DFT results

[r2SCAN+rVV10] monoclinic Sc5AsTe5 (C2/m): elastic constant (C11) = 120 GPa, elastic constant (C12) = 20.7 GPa, elastic constant (C13) = 35.8 GPa, elastic constant (C22) = 152 GPa, elastic constant (C23) = 22.2 GPa, elastic constant (C33) = 119 GPa
[r2SCAN meta-GGA] Sr3Pd4Al7 (C2/m): elastic constant (C46) = 12.3 GPa
[r2SCAN+rVV10] trigonal CuAs2Se (P3m1): elastic constant (C11) = 104 GPa, elastic constant (C12) = 37.4 GPa, elastic constant (C13) = 32.1 GPa, elastic constant (C33) = 71.9 GPa, elastic constant (C44) = 22.6 GPa, elastic constant (C14) = -8.7 GPa
[r2SCAN meta-GGA] hexagonal MgCo6Ge6 (P6/mmm): elastic constant (C11) = 306 GPa, elastic constant (C12) = 97.5 GPa, elastic constant (C13) = 88.9 GPa, elastic constant (C33) = 436 GPa, elastic constant (C44) = 80.7 GPa
[r2SCAN meta-GGA] IrO2F (Cc): elastic constant (C44) = 95.1 GPa, elastic constant (C55) = 134 GPa, elastic constant (C66) = 61.1 GPa, elastic constant (C15) = 83.8 GPa, elastic constant (C25) = -66.3 GPa, elastic constant (C35) = 28.3 GPa
[r2SCAN meta-GGA] monoclinic Hf3TaB4 (Pm): elastic constant (C44) = 229 GPa, elastic constant (C55) = 180 GPa, elastic constant (C66) = 205 GPa, elastic constant (C15) = 7.7 GPa, elastic constant (C25) = -1.6 GPa, elastic constant (C35) = 0.8 GPa
[r2SCAN+U+rVV10] monoclinic C2H6MnO6 (P21/c): elastic constant (C46) = -2.2 GPa
[r2SCAN meta-GGA] orthorhombic ScCu6Zn6 (Immm): elastic constant (C11) = 187 GPa, elastic constant (C12) = 83.0 GPa, elastic constant (C13) = 82.8 GPa, elastic constant (C22) = 228 GPa, elastic constant (C23) = 65.6 GPa, elastic constant (C33) = 215 GPa
[r2SCAN meta-GGA] hexagonal Hf2AlB6 (P6/mmm): elastic constant (C11) = 565 GPa, elastic constant (C12) = 104 GPa, elastic constant (C13) = 109 GPa, elastic constant (C33) = 397 GPa, elastic constant (C44) = 189 GPa
[r2SCAN+rVV10] monoclinic MnSn5Se6 (C2/m): elastic constant (C46) = 20.7 GPa
[r2SCAN meta-GGA] tetragonal Ta5Mo4Au (P4/mmm): elastic constant (C11) = 352 GPa, elastic constant (C12) = 179 GPa, elastic constant (C13) = 166 GPa, elastic constant (C33) = 340 GPa, elastic constant (C44) = 59.2 GPa, elastic constant (C66) = 53.9 GPa
[r2SCAN meta-GGA] tetragonal Zr2MnZn (P4/mmm): elastic constant (C11) = 130 GPa, elastic constant (C12) = 75.8 GPa, elastic constant (C13) = 78.4 GPa, elastic constant (C33) = 111 GPa, elastic constant (C44) = 63.5 GPa, elastic constant (C66) = 55.1 GPa
[r2SCAN+rVV10] tetragonal trithallium lead pentabromide: elastic constant (C11) = 26.1 GPa, elastic constant (C12) = 25.4 GPa, elastic constant (C13) = 17.3 GPa, elastic constant (C33) = 35.6 GPa, elastic constant (C44) = 9.1 GPa, elastic constant (C66) = 10.7 GPa
[r2SCAN meta-GGA] monoclinic KDN (P21/c): elastic constant (C44) = 6.6 GPa, elastic constant (C55) = 6.5 GPa, elastic constant (C66) = 13.9 GPa, elastic constant (C15) = 2.9 GPa, elastic constant (C25) = -1.6 GPa, elastic constant (C35) = 2.9 GPa
[r2SCAN meta-GGA] orthorhombic calcium chromate(VI) (Cmcm): elastic constant (C11) = 125 GPa, elastic constant (C12) = 24.1 GPa, elastic constant (C13) = 53.8 GPa, elastic constant (C22) = 49.1 GPa, elastic constant (C23) = 23.3 GPa, elastic constant (C33) = 80.6 GPa
[r2SCAN meta-GGA] monoclinic La2Pd6Sb (C2/m): elastic constant (C11) = 154 GPa, elastic constant (C12) = 94.7 GPa, elastic constant (C13) = 94.2 GPa, elastic constant (C22) = 167 GPa, elastic constant (C23) = 102 GPa, elastic constant (C33) = 145 GPa
[r2SCAN+U] triclinic MgMn4O4F6 (P1): elastic constant (C44) = 43.9 GPa, elastic constant (C55) = 63.3 GPa, elastic constant (C66) = 26.3 GPa, elastic constant (C14) = 3.1 GPa, elastic constant (C15) = -6.0 GPa, elastic constant (C16) = -11.5 GPa
[r2SCAN+U] KV(SO4)2 (C2/m): elastic constant (C11) = 71.5 GPa, elastic constant (C12) = 32.6 GPa, elastic constant (C13) = 10.0 GPa, elastic constant (C22) = 159 GPa, elastic constant (C23) = 25.5 GPa, elastic constant (C33) = 49.7 GPa
[r2SCAN+U] triclinic MgNi4CoO8 (P-1): elastic constant (C44) = 74.9 GPa, elastic constant (C55) = 86.7 GPa, elastic constant (C66) = 86.7 GPa, elastic constant (C14) = 8.6 GPa, elastic constant (C15) = -0.4 GPa, elastic constant (C16) = -0.9 GPa
[r2SCAN meta-GGA] monoclinic Ba2Mg3Si4 (C2/m): elastic constant (C46) = 4.3 GPa
[r2SCAN+rVV10] orthorhombic Au2SnBi (Pmmn): elastic constant (C11) = 112 GPa, elastic constant (C12) = 68.1 GPa, elastic constant (C13) = 85.8 GPa, elastic constant (C22) = 165 GPa, elastic constant (C23) = 69.3 GPa, elastic constant (C33) = 115 GPa
[r2SCAN meta-GGA] orthorhombic silver tetrathiophosphate (Pmn21): elastic constant (C11) = 65.4 GPa, elastic constant (C12) = 46.4 GPa, elastic constant (C13) = 25.9 GPa, elastic constant (C22) = 80.3 GPa, elastic constant (C23) = 48.3 GPa, elastic constant (C33) = 47.9 GPa
[r2SCAN meta-GGA] orthorhombic Nd3Mn4Sn4 (Immm): elastic constant (C44) = 35.8 GPa, elastic constant (C55) = 47.8 GPa, elastic constant (C66) = 62.3 GPa
[r2SCAN meta-GGA] ScNiPt2 (P4/mmm): elastic constant (C11) = 295 GPa, elastic constant (C12) = 146 GPa, elastic constant (C13) = 151 GPa, elastic constant (C33) = 292 GPa, elastic constant (C44) = 112 GPa, elastic constant (C66) = 134 GPa
[r2SCAN+U] monoclinic CaLaMnFeO6 (Pc): elastic constant (C44) = 104 GPa, elastic constant (C55) = 102 GPa, elastic constant (C66) = 90.0 GPa, elastic constant (C15) = -3.6 GPa, elastic constant (C25) = -0.6 GPa, elastic constant (C35) = 2.5 GPa
[r2SCAN meta-GGA] hexagonal Ca2Sn3O8 (P63mc): elastic constant (C11) = 220 GPa, elastic constant (C12) = 108 GPa, elastic constant (C13) = 79.9 GPa, elastic constant (C33) = 122 GPa, elastic constant (C44) = 25.5 GPa
[r2SCAN+U] triclinic RaMnP2O7 (P-1): elastic constant (C24) = 2.1 GPa, elastic constant (C25) = 10.2 GPa, elastic constant (C26) = 2.6 GPa, elastic constant (C34) = 1.0 GPa, elastic constant (C35) = -7.7 GPa, elastic constant (C36) = 6.0 GPa
[r2SCAN meta-GGA] RbCdB3O6 (C2/c): elastic constant (C46) = -6.3 GPa
[r2SCAN+rVV10] orthorhombic KEuPS4 (Pnma): elastic constant (C11) = 40.6 GPa, elastic constant (C12) = 12.7 GPa, elastic constant (C13) = 18.9 GPa, elastic constant (C22) = 59.9 GPa, elastic constant (C23) = 12.6 GPa, elastic constant (C33) = 29.4 GPa
[r2SCAN meta-GGA] monoclinic TiNb6Rh2 (C2/m): elastic constant (C46) = 3.4 GPa
[r2SCAN meta-GGA] VTe4O12 (P1): elastic constant (C11) = 127 GPa, elastic constant (C12) = 50.5 GPa, elastic constant (C13) = 18.9 GPa, elastic constant (C22) = 113 GPa, elastic constant (C23) = 11.0 GPa, elastic constant (C33) = 139 GPa
[r2SCAN meta-GGA] Ca3Ag2AuIn3 (P-62m): elastic constant (C11) = 85.9 GPa, elastic constant (C12) = 35.8 GPa, elastic constant (C13) = 51.6 GPa, elastic constant (C33) = 52.4 GPa, elastic constant (C44) = 30.8 GPa